Calculated properties

* an O vacancy with added H near the interface of amorphous Al2O3 on bixbyite In2O3(001), 0.0 Å into the amorphous Al2O3 from interface 2: HSE06 (remark: one site in one model; includes a wider rearrangement of the stack; a lower structure may be missing; the passivant doesn't stay bonded at the defect; not checked against measurements) binding energy (positive if bound) relative to interstitial H 4.9 Å into the amorphous Al2O3 (Fermi level at the VBM of bixbyite In2O3) 0.07 eV, binding energy (positive if bound) relative to interstitial H 4.9 Å into the amorphous Al2O3 (Fermi level at mid-gap of bixbyite In2O3) 0.07 eV